{"formula": "Cs2HfBi2", "sg": "Ibam", "xc": "r2SCAN+rVV10", "energy separation between the two highest valence bands [eV]": 0.83}
{"formula": "Sc2Fe12P7", "sg": "Pm", "xc": "DFT (r2SCAN)", "calculated band gap E_g [eV]": 0.00}